DFT results

rev-vdW-DF2 run on adsorbed N2H4 on Rh(111) with preadsorbed Cl at 4.0 atoms/nm², A = 1.01 nm² finished: shortest interfacial N–Rh bond, adsorbate N to surface Rh = 2.13 angstrom, r(N–H) within the adsorbate = 1.03 angstrom, N–N bond distance in the adsorbate = 1.47 angstrom